Calculated properties

gas-phase reaction SeCl2 → SeCl + Cl; a collision-limit estimate on ωB97M(2)//PBE0-D3(BJ) (remark: not checked against measurements); upper limit of log10 k∞ (k∞ in s⁻¹) at 200 °C -10.8; upper limit of log10 k∞ (k∞ in s⁻¹) at 300 °C -6.2; upper limit of log10 k∞ (k∞ in s⁻¹) at 400 °C -2.9
gas-phase reaction BH2(CF3) → BH2 + CF3; a collision-limit estimate on CCSD(T)//PBE0-D3(BJ) (remark: not checked against measurements); upper limit of log10 k∞ (k∞ in s⁻¹) at 200 °C -29.2; upper limit of log10 k∞ (k∞ in s⁻¹) at 300 °C -21.0; upper limit of log10 k∞ (k∞ in s⁻¹) at 400 °C -15.2